{"formula": "GeHfO₈SiSn", "sg": "Cmm2", "case": "1:1 superlattice", "xc": "r2SCAN meta-GGA", "enthalpy of formation [eV atom⁻¹]": -2.52}
{"formula": "TiSe2", "case": "sheet", "xc": "PBE+D3(BJ)", "enthalpy of formation [eV atom⁻¹]": -1.00}
{"formula": "CoMnNi", "sg": "I4mm", "xc": "DFT (PBEsol)", "remark": "doubtful", "enthalpy of formation [eV atom⁻¹]": 0.02}
{"formula": "CSSiSn", "case": "2D slab", "xc": "PBE+D3(BJ)", "enthalpy of formation [eV atom⁻¹]": 0.30}
{"formula": "Ga3AlP2Sb2", "sg": "Cm", "xc": "DFT (PBEsol)", "remark": "doubtful: it includes the strain energy of another functional's geometry", "enthalpy of formation [eV atom⁻¹]": -0.20}
{"formula": "Sc2AlGaN4", "sg": "Cm", "case": "1 + 1 superlattice", "xc": "DFT (PBEsol)", "enthalpy of formation [eV atom⁻¹]": -1.36}
{"formula": "CuNi2Ge2", "sg": "Pmma", "xc": "DFT (PBE)", "enthalpy of formation [eV atom⁻¹]": -0.21}
{"formula": "S₃SnTeZr", "sg": "P1", "case": "3:3 superlattice", "xc": "DFT (PBEsol)", "enthalpy of formation [eV atom⁻¹]": -0.61}